First-principles data

According to PBEsol ΔSCF on r2SCAN+rVV10 geometries, a surface Ru atom (bonded to 9 Ru, and to C and Ru of the adsorbate; level with the adsorbate-free surface's top heavy atom) beside intact adsorbed (benzene)(1,3-cyclohexadiene)ruthenium on clean Ru(0001) (surface concentration Γ = 0.99 nm⁻²) (remark: its lab check passed, but had no case like this; partly dissociated, with a bond stretched by over 18%; at best metastable, as a reacted form is lower) has a core-level Ru 3d5/2 binding energy (from the Fermi level, calibrated to one measured line) of 279.76 eV and a core-level Ru 3d5/2 binding-energy shift (relative to the substrate's own line) of -0.24 eV.
According to RPBE ΔSCF on r2SCAN+rVV10 geometries, a surface Ru atom (bonded to 6 Al and 4 Ru, and to Cl of the adsorbate; 0.1 Å above the adsorbate-free surface's top heavy atom; one of 3 alike) beside reacted TaCl5 (split into Cl4Ta (on Al and Ru) and Cl (on Al and Ru)) on clean RuAl(110) surface (surface concentration Γ = 1.00 nm⁻²) (remark: its lab check passed, but had no case like this; its calibration, in a metal, may not carry over; other products may be lower) has a core-level Ru 3d5/2 binding energy (from the Fermi level, calibrated to one measured line) of 278.72 eV.